Calculated properties

Compound  Space group  System  Theory  Remark  Result
AlGaIn2N4  P3m1  neutral aluminum vacancy (VAl), supercell of 32 atoms  DFT (PBEsol)  -  average outward breathing displacement of the defect's nearest neighbours 0.253 Å; maximum atomic displacement in the host lattice 0.322 Å
TiZrN2O(010) surface  Cc  film 5.4 angstroms in thickness  DFT (PBEsol)  -  electron affinity 4.08 eV
GeSi2N4  Pm  -  HSE06@PBE  -  calculated widest band gap in the vicinity of the Fermi level 5.281 eV; calculated occupied-unoccupied gap 5.281 eV
ilmenite SnCdO3(11-20) surface  -  film 11.0 angstroms in thickness  DFT (PBEsol)  -  ionization energy 6.87 eV
Mg2AsCl(11-20) surface  R3m  film 10.9 angstroms in thickness  SCAN  -  calculated Eg (direct) 1.161 eV
GaInSc2O6  R3  gallium-site tin (SnGa), 1 of 4 replaced  PET-MAD-S 1.6 (machine-learned potential)  -  substitution energy E_sub 1.19 eV
TiHfPb2O6  Pmm2  oxygen-site fluorine (FO) (site 5 of 5), x_F = 8.33%  SCAN  doubtful  net spin magnetisation per cell 0.001 μB; max. atomic spin moment ms 0.004 μB
ordered Hf0.5Ti0.5O2(100) surface  P-42_1m  film 7.0 angstroms in thickness  DFT (PBE)  -  ionization energy 7.70 eV
Be3MgO4  Cm  -  DFT (r2SCAN)  -  calculated bandgap 6.26 eV
Al4Ga4N2As5P  Cm  -  MACE-MPA-0 (machine-learned potential)  -  longitudinal sound speed in the polycrystalline material 5.261 km s⁻¹; polycrystalline transverse sound velocity 2.780 km s⁻¹; Debye characteristic temperature from elastic data 344.0 K
Sc2OSeTe  R3m  (11-20) surface, 5.5 Å film  DFT (r2SCAN)  -  ionization energy 5.27 eV
HfSiTe(100) surface  P4/nmm  film 7.3 angstroms in thickness  RPBE  doubtful  density of states within about 0.2 eV of the Fermi energy 0.357 states/eV per atom